Compound, Symmetry, System, Functional, Remark, Transverse orbital magnetoresistance ratio averaged over three axes for field times mean free path of 100 T nm [%], Transverse orbital magnetoresistance ratio averaged over three axes for field times mean free path of 1000 T nm [%], "Orbital Δρ/ρ (B ∥ I, three-axis average, Bℓ = 100 T nm) [%]", "Orbital Δρ/ρ (B ∥ I, three-axis average, Bℓ = 1000 T nm) [%]"
LaNiSb, P63/mmc, r2SCAN structure, HSE06 + Boltzmann transport with a constant mean free path, not checked against measurements, 0.76, 55, 0.019, 0.75
TiReSi, P-62m, r2SCAN-relaxed structure, r2SCAN+SOC + Boltzmann transport with a constant mean free path, not checked against measurements, 1.5, 41, 0.85, 16